## Tl₂MnGeTe₄ (space group I4̄2m, tetragonal)
r2SCAN results
calculated bandgap energy: 0.7 eV

## Ba₆SnNb₄O₁₈ (space group R3̄m, rhombohedral)
HSE06 results
formation energy from the elements: -2.9 eV per atom